Calculated properties

Within vdW-DF3-opt2, tetragonal VMoO$_5$ (P4/n, #85) is found to have a calculated band gap E$_g$ of 0.52 eV. Experiment gives it an optical gap of 0.9 eV (direct allowed extrapolation, lower of two edges, photoacoustic spectroscopy).